First-principles data

formula & case & method & remark & net unpaired spin inside the atomic Voronoi polyhedron [electrons] \\
\hline
Si & substitutional Zn impurity paired with a substitutional B impurity, charge 0, spin 1/2, about Cs symmetry, nucleus: Si with 4 Si at 2.36 to 2.37 Å, 3.81 Å from the atom with the most spin, mean of 2 alike, the lower in isotropic coupling's size of 2 such & PBEsol on HSE06 geometries & the ground state is unsure; probably depends on the cell's size & 0.016 \\